Computed values

Q: What does GW (G₀W₀@HSE06) give for Ba$_{2}$ZnO$_{3}$ (No. 71) (+2% [100] uniaxial strain)?
A: The computed electronic band gap is 2.25 eV.